With WC, we obtain for the (11-20) ordered Cd0.5Zn0.5S surface in P3m1 (slab thickness = 5.9 Å) an IP of 6.05 eV.